Computed values

With WC, we obtain for Ca2 Hf3 Ir4 Zr1 in C222 (remark: doubtful: it includes the strain energy of another functional's geometry) a formation energy of -0.70 eV per atom.

With SevenNet-0 (machine-learned potential), we obtain for Na3SmBr6 in R-3 a formation energy of -1.81 eV per atom.